Compound, System, Method, Remark, "Segregation energy relative to the equivalent site in bulk RuAl (negative if bound), most stable site [eV]"
Sn substituting for Al at the Σ3 (112)[1-10] symmetric tilt grain boundary in CsCl-type RuAl, 1.15 solute atoms per nm², PBEsol, not checked against measurements, -0.11